We ran PBEsol on CaPd2Sn2 (space group P-4m2) and found that its E_form is -0.2 eV atom⁻¹.
We ran r²SCAN, of the electrons alone, at long wavelengths on ilmenite-type VCuO₃ (space group R3̄, No. 148) and found that its index of refraction (n) is 4.196 and its linear birefringence is 0.573.
When NbZrB₄ (space group P6/mmm, No. 191) is calculated with r²SCAN, the crystallographic density Dx is 6.47 g/cc, the energy relative to competing phases is -5 meV atom⁻¹, the E_coh per atom is 7.06 eV atom⁻¹ and the DOS at EF is 0.23 per eV per atom.
We ran PBEsol on Zn₂HgOs (space group I4/mmm, No. 139) and found that its E_form is 0.4 eV atom⁻¹.
We ran a calculation of effective masses (r²SCAN on HSE06's structure, without spin-orbit coupling) on MgSrGe₂O₆ (space group R3, No. 146) and found that its direction-averaged hole mass is 4.12 m_0, its electron effective mass for density of states calculations is 0.36 m_0, its lightest principal electron mass is 0.33 m_0, its largest principal value of the conduction-band effective mass tensor is 0.45 m_0, its energy separation to the next conduction band at the CBM is 3.12 eV and its m*_DOS,h is 14.22 m_0.
We ran r²SCAN+rVV10 on AlNaTe₂ (space group Pna2₁, No. 33) and found that its volume is 32 Å³/atom.
When LN-type zinc metastannate is calculated with r²SCAN, the r2SCAN electronic dielectric constant is 4.30.
We ran r²SCAN on LiSbS₂ (space group Cc, No. 9) and found that its E_form is -0.8 eV atom⁻¹.
When Hg3Nb2O2F8 (space group Cm) is calculated with r²SCAN+rVV10 with independent particles and HSE06's gap, at long wavelengths, the long-wavelength birefringence in the independent-particle approximation is 1.013 and the independent-particle refractive index in the long-wavelength limit is 2.19.
We ran r²SCAN on Ga₂Rh₂Sr (space group Fddd, No. 70) and found that its hyperbolic bandwidth is 0.00 eV, its chroma √(a*² + b*²) is 2, its lightness index L* is 77, its a* is 0.00, its b* value is 2 and its flat-surface absorptance averaged over the solar spectrum is 46 %.
When Pd₂LaGe₂ (space group I4/mmm, No. 139) is calculated with r²SCAN, the volume is 19 Å³/atom.
We ran r²SCAN on zinc-blende InP (space group F-43m) and found that its E_form is -0.4 eV atom⁻¹. When InP (F-43m) is measured, the formation enthalpy is -22.3 kcal/mol, or -0.484 eV/atom (298 K).
We ran r²SCAN+rVV10 on RbCuTe (space group Pnma) and found that its magnetic moment per atom is 0.0 μB/atom.
We ran r²SCAN on RuScTe (space group F4̄3m, No. 216) and found that its ρ(300 K) is 41 micro-ohm cm.
We ran r²SCAN on Zn₃Ir₄Fe (space group Im3̄m, No. 229) and found that its E_form is -0.2 eV atom⁻¹.
We ran r²SCAN+rVV10 on tetragonal cesium tin triiodide and found that its calculated Kane energy at the minimum direct band gap is 3.40 eV.